Calculated properties

Ba$_{2}$Ta$_{4}$Se$_{3}$S$_{5}$ in No. 6 was studied in r2SCAN+rVV10, where its mean linear thermal expansion coefficient at 300 K within the full quasi-harmonic approximation (r2SCAN) equals 7.5 ppm/°C and its proportion of the positive part of the thermal expansion coefficient α at 300 K cancelled by phonons with Grüneisen parameter γ < 0, from the r2SCAN functional equals 0.00 %.
Sr2Hf7O16 in R-3 was studied in r²SCAN, where its mean linear thermal expansion coefficient at 300 K within the full quasi-harmonic approximation (r2SCAN) equals 7.1 ppm/°C, its proportion of the positive part of the thermal expansion coefficient α at 300 K cancelled by phonons with Grüneisen parameter γ < 0, from the r2SCAN functional equals 0.00 %, its minimum principal CTE α$_{min}$ at 300 K (r2SCAN) equals 6.7 ppm/°C and its r2SCAN linear thermal expansion coefficient (LTEC) along the direction of maximum expansion at 300 K equals 7.0 ppm/°C.
La$_{2}$Er$_{2}$Mg$_{2}$InAl in No. 115 was studied in r²SCAN, where its mean linear thermal expansion coefficient at 300 K within the full quasi-harmonic approximation (r2SCAN) equals 13.3 ppm/°C and its proportion of the positive part of the thermal expansion coefficient α at 300 K cancelled by phonons with Grüneisen parameter γ < 0, from the r2SCAN functional equals 0.00 %.
Sc$_{7}$HfO$_{4}$N$_{4}$ in No. 123 was studied in r²SCAN, where its mean linear thermal expansion coefficient at 300 K within the full quasi-harmonic approximation (r2SCAN) equals 8.2 ppm/°C and its proportion of the positive part of the thermal expansion coefficient α at 300 K cancelled by phonons with Grüneisen parameter γ < 0, from the r2SCAN functional equals 0.00 %.
CdIn$_{2}$SnSb$_{4}$ in No. 121 was studied in r2SCAN+rVV10, where its mean linear thermal expansion coefficient at 300 K within the full quasi-harmonic approximation (r2SCAN) equals 5.5 ppm/°C and its proportion of the positive part of the thermal expansion coefficient α at 300 K cancelled by phonons with Grüneisen parameter γ < 0, from the r2SCAN functional equals 34 %.
BaO in No. 216 was studied in r²SCAN, where its mean linear thermal expansion coefficient at 300 K within the full quasi-harmonic approximation (r2SCAN) equals 4.4 ppm/°C and its proportion of the positive part of the thermal expansion coefficient α at 300 K cancelled by phonons with Grüneisen parameter γ < 0, from the r2SCAN functional equals 55 %. Experiment gives BaO (cubic, Fm-3m) a linear thermal expansion coefficient of 17.8 10⁻⁶/K.
Within r²SCAN, Zr6Ta2NbC2N7 in P63mc is found to have a mean linear thermal expansion coefficient at 300 K within the full quasi-harmonic approximation (r2SCAN) of 6.4 ppm/°C and a proportion of the positive part of the thermal expansion coefficient α at 300 K cancelled by phonons with Grüneisen parameter γ < 0, from the r2SCAN functional of 0.00 %.
Within r²SCAN, GaAl$_{2}$V$_{3}$O$_{12}$ in No. 5 is found to have a mean linear thermal expansion coefficient at 300 K within the full quasi-harmonic approximation (r2SCAN) of 13.7 ppm/°C and a proportion of the positive part of the thermal expansion coefficient α at 300 K cancelled by phonons with Grüneisen parameter γ < 0, from the r2SCAN functional of 13 %.
ZnBe2Si3N6 in Cm was studied in r²SCAN, where its mean linear thermal expansion coefficient at 300 K within the full quasi-harmonic approximation (r2SCAN) equals 4.1 ppm/°C and its proportion of the positive part of the thermal expansion coefficient α at 300 K cancelled by phonons with Grüneisen parameter γ < 0, from the r2SCAN functional equals 0.00 %.